Simulation summary

Crystal, Functional, Remark, Bond dissociation enthalpy at 298 K [kJ/mol]
the gas-phase reaction Ge(OMe)4 → Ge(OMe)3 + OMe, CCSD(T)//PBE0-D3(BJ), not checked against measurements, 394.4